DFT results

crystal	space group	functional	result
Zr₂ScIr₆Co₃	C2/m	r2SCAN	average nearest-neighbor distance around Zr (CN = 12) 2.771 Å; average nearest-neighbor distance around Sc (CN = 12) 2.762 Å
Hf2ZrTi3In2	Fmmm	r2SCAN	average nearest-neighbor distance around Zr (CN = 12) 3.041 Å
Hf₃ZrZn₂In₅	Pm	r2SCAN	average nearest-neighbor distance around Zr (CN = 12) 3.050 Å; average nearest-neighbor distance around Hf (CN = 12) 3.070 Å
Hf2Zr3TiIn2	Fmmm	r2SCAN	average nearest-neighbor distance around Zr (CN = 12) 3.112 Å
Hf₂Zr₂Zn₂In₅	Pm	r2SCAN	average nearest-neighbor distance around Zr (CN = 12) 3.077 Å; average nearest-neighbor distance around Hf (CN = 12) 3.068 Å